Computed values

Measurements on unstrained Cu2ZnGeS4 (phase not stated) find a refractive index of 2.65 (at 886 nm, at photon energy 1.4 eV). When stannite Cu2ZnGeS4 (I-42m) (+1% uniaxial strain along [001]) is calculated with HSE, the onset of strong absorption (10 per μm) is 3.039 eV, the reflectance at 589 nm is 20.83 %, the refractive index at 589 nm is 2.677, the extinction coefficient at 589 nm is 0.071, the refractive index at 193 nm is 2.519 and the extinction coefficient at 193 nm is 1.321. When RbVBr6 (F-43m) (on the lattice of CsVBr6) is calculated with GW (G0W0@r²SCAN), the onset of strong absorption (10 per μm) is 2.706 eV, the reflectance at 589 nm is 17.62 %, the refractive index at 589 nm is 2.447, the extinction coefficient at 589 nm is 0.000, the refractive index at 193 nm is 2.229 and the extinction coefficient at 193 nm is 0.474. We ran HSE06+D3(BJ) on HRhS2 (Pmn21) and found that its onset of strong absorption (10 per μm) is 1.927 eV, its reflectance at 589 nm is 42.58 %, its refractive index at 589 nm is 4.597, its extinction coefficient at 589 nm is 0.836, its refractive index at 193 nm is 1.728 and its extinction coefficient at 193 nm is 1.326. When Bi3GaS3Te3 (Pm) is calculated with r²SCAN, the onset of strong absorption (10 per μm) is 1.806 eV, the reflectance at 589 nm is 46.86 %, the refractive index at 589 nm is 4.970, the extinction coefficient at 589 nm is 1.330, the refractive index at 193 nm is 0.948 and the extinction coefficient at 193 nm is 1.571.